According to r2SCAN meta-GGA, ScAs on CdS(0001) has a specific interface energy γi of -1.25 J/m2.

According to a dielectric-dependent hybrid with spin–orbit coupling, β-AlxIn1−xGaO3 (x = 0.75)/β-(AlxGa1−x)2O3 (x = 0.125) on β-Al0.75In0.25GaO3(001) has a CBM of β-Al0.25Ga1.75O3 relative to β-Al0.75In0.25GaO3 of -0.255 eV, a computed bandgap of β-Al0.75In0.25GaO3 of 5.496 eV and a computed bandgap of β-Al0.25Ga1.75O3 of 5.229 eV.